Calculated properties

transition-state theory on rev-vdW-DF2//r2SCAN+rVV10 gives the reaction Hthd → thd* + H* (by O-H scission, opening one of the surface's Si-O bonds; Hthd = 2,2,6,6-tetramethyl-3,5-heptanedione (enol)) on OH-terminated amorphous SiO2 (4.1 OH nm⁻²) (1.45 nm² periodic slab, gas held at 10 Pa) (remark: this method missed its lab check on sticking probabilities; one patch of a glass that a learned potential made; the slab has a lower form; with estimated vibrations) a decadic logarithm of the rate coefficient in s⁻¹ for reaction out of the adsorbed state at 250 °C of -1.4.